DFT (r2SCAN) gives monoclinic Na₂C₂O₄N₈·3H₂O (C2, #5) a static dielectric constant ε0 of 5.0.

DFT (r2SCAN) gives tetragonal Ga₂GeSe (I4̄2d, #122) a static dielectric constant ε0 of 15.9.